Simulation summary

1. A15 V3Si in Pm-3n, -0.75% uniaxial strain along [111]: vdW-DF2 mean density of states in a window of roughly ±0.2 eV centred on EF 1.636 states/eV per atom, E_strain 0.290 meV/atom, uniaxial tensile stress (negative in compression) -1.017 GPa
2. PtTe2 in P-3m1: rev-vdW-DF2 mean density of states in a window of roughly ±0.2 eV centred on EF 0.432 states/eV per atom, average band velocity magnitude at EF 5.668 10⁵ m/s
3. Zr2Sn in #194: r²SCAN mean density of states in a window of roughly ±0.2 eV centred on EF 0.361 states/eV per atom, shear modulus (VRH average) 59.93 GPa, E_VRH 152.7 GPa, single-crystal elastic constant C11 203.0 GPa, single-crystal elastic constant C12 88.27 GPa, single-crystal elastic constant C13 50.73 GPa
4. Zr3O in P6322, at 5 GPa: GGA-PBEsol mean density of states in a window of roughly ±0.2 eV centred on EF 0.663 states/eV per atom
5. Co4Al2Si3Ge in #8, external pressure of 15 GPa: optPBE-vdW mean density of states in a window of roughly ±0.2 eV centred on EF 0.283 states/eV per atom
6. Au5Al3 in Cmmm: LDA mean density of states in a window of roughly ±0.2 eV centred on EF 0.251 states/eV per atom
7. HfNb3C2P2 in #156: r²SCAN mean density of states in a window of roughly ±0.2 eV centred on EF 0.244 states/eV per atom
8. CaNiGa6 in #123: r²SCAN+SOC mean density of states in a window of roughly ±0.2 eV centred on EF 0.252 states/eV per atom
9. Sn2SeTe in Pmn21, on the lattice of Ge2SeTe: LDA mean density of states in a window of roughly ±0.2 eV centred on EF 0.083 states/eV per atom
10. ordered SnS1.5Te0.5 in #156: v2-sregTM mean density of states in a window of roughly ±0.2 eV centred on EF 0.210 states/eV per atom
11. TiCoPtAl in #51, +0.75% axial strain in the [010] direction: r²SCAN-L mean density of states in a window of roughly ±0.2 eV centred on EF 0.686 states/eV per atom
12. Co2PtPd in #129: MS1 mean density of states in a window of roughly ±0.2 eV centred on EF 0.596 states/eV per atom, spin polarization near the Fermi level -37.35 %, largest local magnetic moment (spin contribution) 2.097 μB
13. CaNi2Sb2 in #139: r²SCAN mean density of states in a window of roughly ±0.2 eV centred on EF 0.462 states/eV per atom
14. Ba2HfTaO6 in #123, +2% biaxial strain parallel to (110): LAK mean density of states in a window of roughly ±0.2 eV centred on EF 0.256 states/eV per atom
15. NbPtS2Te2 in P2/m: r²SCAN+rVV10 (remark: doubtful: it relaxed to a cell whose proportions differ from the given one's by over 8%) mean density of states in a window of roughly ±0.2 eV centred on EF 0.673 states/eV per atom
16. Au2HgSiSe3Te in #8, lattice parameters set to Ag2HgSiSe3Te values: rMS-RPBEl mean density of states in a window of roughly ±0.2 eV centred on EF 0.051 states/eV per atom
17. HfNbSe2Te2 in #12, -1% biaxial strain parallel to (100): HSE06 mean density of states in a window of roughly ±0.2 eV centred on EF 0.337 states/eV per atom
18. Au4Sn in I4/m: GGA-PBEsol mean density of states in a window of roughly ±0.2 eV centred on EF 0.288 states/eV per atom
19. La5RuSe4 in #87: GGA-PBEsol mean density of states in a window of roughly ±0.2 eV centred on EF 0.932 states/eV per atom
20. Au4Si3Sb in I4/mmm: BEEF-vdW mean density of states in a window of roughly ±0.2 eV centred on EF 0.424 states/eV per atom
21. Ag5Sn2 in P-1, +1.6% biaxial strain in the (010) plane, other dimensions held: r²SCAN mean density of states in a window of roughly ±0.2 eV centred on EF 0.313 states/eV per atom, E_strain 5.014 meV/atom, mean biaxial stress (tension positive) 2.496 GPa
22. V2IrNi2Si4 in #156, -2% axial strain in the [0001] direction: vdW-DF-C09 mean density of states in a window of roughly ±0.2 eV centred on EF 0.543 states/eV per atom, spin polarization near the Fermi level 33.93 %, largest local magnetic moment (spin contribution) 0.676 μB
23. WIr2Ga in P4/mmm: GGA-PBEsol mean density of states in a window of roughly ±0.2 eV centred on EF 0.361 states/eV per atom, average band velocity magnitude at EF 6.959 10⁵ m/s, shear modulus (VRH average) 132.7 GPa, E_VRH 345.4 GPa, single-crystal elastic constant C11 574.1 GPa, single-crystal elastic constant C12 134.8 GPa
24. Pd6AuCu in P4/mmm, +2.4% uniaxial strain along [001]: r²SCAN+SOC mean density of states in a window of roughly ±0.2 eV centred on EF 1.012 states/eV per atom